DFT results

crystal & space group & theory & result \\
\hline
Ti₃C₂N & Immm & PET-OMat-S (machine-learned potential) & Voigt–Reuss–Hill shear modulus 177.4 GPa; VRH Young's modulus 429.8 GPa; ν_VRH 0.211; speed of sound (longitudinal, polycrystalline) 9.812 km/s; polycrystalline shear wave velocity 5.937 km/s; θD from the mean sound velocity 907.2 K \\
MnRh₂Cd₄ & P4/mmm & BEEF-vdW & net magnetic moment μ 0.00 μB per atom \\